Gd2Ge2O7 (Fd-3m), (111) surface
functional: r²SCAN
remark: may be polar
surface formation energy: 1.59 J/m^2

V2TiC3 (P-3m1), (01-12) facet
functional: GGA-PBEsol
surface formation energy: 1.62 J/m^2

NaBC (P63/mmc), (0001) facet
functional: r²SCAN
surface formation energy: 0.86 J/m^2

CdCsTe2 (P21/c), (011) facet
functional: r²SCAN+rVV10
surface formation energy: 0.15 J/m^2

Cd4Te3Se (P-43m), (331) facet
functional: r²SCAN+rVV10
surface formation energy: 0.47 J/m^2

CuCo3N (Pm-3m), (111) facet
functional: r²SCAN
surface formation energy: 1.99 J/m^2

Al2RuZr6 (P-62m), (0001) facet
functional: r²SCAN
surface formation energy: 1.82 J/m^2

TmH2 (Fm-3m), (331) facet
functional: GGA-PBEsol
surface formation energy: 1.29 J/m^2

IrV6Si (F4132), (100) facet
functional: r²SCAN
surface formation energy: 2.89 J/m^2

AgCuSnTe3 (P21/m), (101) surface
functional: r²SCAN+rVV10
remark: perhaps lowered by a distortion
surface formation energy: 0.42 J/m^2

CdHgCs2Br6 (Fm-3m), (210) facet, another termination
functional: r²SCAN
remark: perhaps lowered by a distortion
surface formation energy: 0.14 J/m^2

Mg6Pd3Sn (C2/c), (11-1) surface
functional: r²SCAN
surface formation energy: 0.98 J/m^2

TaZr6SbO17 (Ima2), (100) facet
functional: r²SCAN
surface formation energy: 2.49 J/m^2

TmGeO (P-3m1), (10-13) facet
functional: r²SCAN
surface formation energy: 1.01 J/m^2

TaAu2 (P6/mmm), (11-22) surface
functional: r²SCAN+rVV10
surface formation energy: 2.10 J/m^2

Li2Ag4Te3 (P21/c), (100) surface
functional: r²SCAN+D4
surface formation energy: 0.39 J/m^2